First-principles data

- NiPdGe (space group P4/nmm): the RPA on a second structure type (on r2SCAN's orbitals) relative total energy of the half-Heusler polymorph in the random-phase approximation 239 meV/atom